First-principles data

| formula | space group | method | magnetic moment [μB per atom] |
|---|---|---|---|
| Au1 Ga2 Li1 | Fm-3m, No. 225 | r²SCAN | 0.0 |
| Cu1 K2 O7 V2 | P-42_1m, No. 113 | r2SCAN+rVV10 | 0.0 |
| Li1 N4 Ti1 V1 Zn1 | I-4, No. 82 | r²SCAN | 0.0 |
| Li3 Sb2 Y1 | P-3m1, No. 164 | r2SCAN+rVV10 | 0.0 |
| Se1 Tc2 Ti1 | P4/nmm, No. 129 | r²SCAN | 0.0 |
| Pd1 S2 | R-3m, No. 166 | r2SCAN+rVV10 | 0.0 |
| cubic perovskite BaMoO3 | Pm-3m, No. 221 | r2SCAN+rVV10 | 0.0 |
| rutile GeO2 | - | r²SCAN | 0.0 |
| Cu2 S4 Si1 Sn1 | P3_121, No. 152 | r2SCANh | 0.0 |
| KAgS | Cmcm | r2SCAN+rVV10 | 0.0 |
| Ge2 O6 Si1 | P4_2/mnm, No. 136 | HSE | 0.0 |
| Ir1 S1 Si1 | P2_1/c, No. 14 | HSE | 0.0 |